First-principles data

Within PBE, Fe2BSb [P21, #4] (+0.75% biaxial strain in the (001) plane) is found to have an electronic density of states near the Fermi level (within about 0.2 eV) of 0.659 states/eV per atom, a spin polarisation in the vicinity of the Fermi level of -39.67 %, a largest on-site spin moment of 2.320 Bohr magnetons, an energy relative to the unstrained structure of 0.848 meV/atom and an average in-plane stress (tensile positive) of 1.349 GPa.